Computed values

| formula | space group | system | theory | remark | result |
|---|---|---|---|---|---|
| alpha-GeTe | #160 | +1% [1-100] uniaxial strain | HSE | - | mean transverse strain -0.315 % |
| PbSn2Si5 | #111 | -0.75% [001] uniaxial strain | PET-MAD-S 1.6 (machine-learned potential) | without LO-TO splitting | top optical phonon 424 cm-1 |
| Ga2Zn2Y | #139 | P = 4.5 GPa | r²SCAN+SOC | - | volume 17 Å³/atom |
| Ni4CoZr | #216 | P = 2.5 GPa | GGA-PBEsol | - | density of states within about 0.2 eV of the Fermi level 1.245 states/eV per atom; spin polarisation near the Fermi level -54.36 %; largest spin moment on one atom 1.571 μB |
| TiLiCsF6 | #149 | - | SevenNet-0 (machine-learned potential) | - | shear modulus (Hill average) 10.51 GPa; Young's modulus (Hill average) 27.52 GPa; elastic constant C11 42.52 GPa; elastic constant C12 18.57 GPa; elastic constant C13 15.48 GPa; elastic constant C33 33.98 GPa |
| Au3Ta | #129 | - | GGA-PBEsol | - | volume 17 Å³/atom |
| Zn3BeS4 | #215 | - | HISS | - | theoretical band gap 4.6 eV |
| Al3NP2 | P3m1 | at 5 GPa | r²SCAN | - | volume 16 Å³/atom |
| CsLi2Sb | R-3m | - | r²SCAN | - | mean electron mass 0.27 m_e |
| ZrIn2Cl6 | #164 | - | SCAN | - | volume 28 Å³/atom |
| tetragonal TiPbO3 | - | shear strain of +4.5% between the [110] and [001] directions | HSE | - | theoretical band gap 3.2 eV |
| ordered Sc0.5Ga0.5N | #166 | - | LDA | - | mean electron mass 0.33 m_e |
| SnHfO3 | R3m | -1.5% biaxial strain in the (0001) plane | r²SCAN | - | lattice constant a 5.780 Å; lattice constant c 7.341 Å; density 8.096 g/cm³; mean distance to the nearest neighbour 2.048 Å; shortest distance from Sn to its first shell of neighbours 2.214 Å; longest distance from Sn to its first shell of neighbours 2.214 Å |
| NaAuAl2Se4 | I-4 | - | PET-MAD-S 1.6 (machine-learned potential) | - | volume 25 Å³/atom |
| Ag3CuV6 | #38 | - | r²SCAN | - | volume 14 Å³/atom |
| CuAgCoBr4 | I-4 | +1.5% uniaxial strain along [110] | PBEsol+DMFT | - | largest lasting moment of a d shell in the paramagnet 2.901 μB; largest instantaneous moment of a d shell 2.921 μB |